Q: What does HSE06 give for the (001) TiVSi₄ surface (C2/m) (thickness t = 14.2 Å)?
A: The WF is 4.3 eV.

Q: What does vdW-DF give for the (001) IrBi₂ surface (C2/m) (thickness t = 11.4 Å)?
A: The WF is 3.8 eV.

Task: estimate the r²SCAN result for the (001) surface of TaAsTe (Immm) (19.3 Å film).
Answer: WF 4.9 eV

Task: estimate the PBEsol result for the (010) Mg₈Au₃Bi₂ surface (Cmmm) (thickness t = 7.3 Å).
Answer: WF 4.2 eV

Q: What does r²SCAN give for the (001) PtNiZn₃ surface (C2/c) (thickness t = 8.6 Å)?
A: The WF is 4.8 eV.

Task: estimate the LDA result for the (101̄0) ScAgGe surface (P6̄2m) (thickness t = 7.9 Å).
Answer: WF 4.0 eV

Task: estimate the HSE06 result for the (110) Ta₃Pt₄ surface (I4/mmm) (thickness t = 9.5 Å).
Answer: WF 4.9 eV

Task: estimate the HSE06 result for the (100) Mg₂Ag₂In surface (P4/mbm) (thickness t = 7.5 Å).
Answer: WF 3.8 eV

Task: estimate the LDA result for the (101̄0) AuBi₂Sb surface (R3̄m) (thickness t = 7.4 Å).
Answer: WF 4.4 eV

Q: What does N12 give for the (001) YbPdZn surface (Pnma) (thickness t = 3.9 Å) (remark: doubtful: the k-mesh, or the interpolation on it, may be too coarse)?
A: The WF is 2.7 eV.

Task: estimate the HSE12 result for the (11-20) surface of Y2AuCuSi2 (P-6m2) (6.3 Å film) (remark: doubtful: this k-mesh is coarse for a metal).
Answer: WF 4.3 eV

Task: estimate the PBEsol result for the (110) VNi₂Zn surface (P4/mmm) (thickness t = 7.2 Å).
Answer: WF 4.6 eV

Task: estimate the HISS result for the (100) SrAgCu surface (I4̄m2) (thickness t = 8.5 Å).
Answer: WF 3.1 eV

Q: What does r²SCAN give for the (010) CaScNi₂Al₄ surface (Amm2) (thickness t = 6.0 Å)?
A: The WF is 3.8 eV.

Task: estimate the SOGGA result for the (110) surface of B2 VRu (Pm-3m) (8.4 Å film).
Answer: WF 4.7 eV

Q: What does r2SCAN+SOC give for the (111) L12 USn₃ surface (thickness t = 7.9 Å) (remark: not the ground state; doubtful)?
A: The WF is 3.9 eV.